| formula | case | theory | remark | most stable defect charge state with the Fermi energy at the valence-band maximum of Si₀.₇₅Ge₀.₂₅ [e] | stable charge q at the Si₀.₇₅Ge₀.₂₅ conduction-band edge Fermi level position [e] |
|---|---|---|---|---|---|
| N on Si's site near the interface of pseudomorphic Si0.75Ge0.25 on Si(001) | 3.1 Å into the Si0.75Ge0.25 from interface 1 | DFT-r2SCAN | one site in one model; shallow levels aren't counted | 0.00 | -1 |
| Cl at a regular Si–Si bond near the interface of SiO₂ on Si₀.₇₅Ge₀.₂₅(001) held at the Si lattice constant by strain | located in Si₀.₇₅Ge₀.₂₅, interface 1 at a distance of 1.6 Å | TASK | one site in one model; shallow levels aren't counted; the passivant doesn't stay bonded at the defect; the defect moves or rebonds away from this site; its depth differs with its charge | 0.00 | -1 |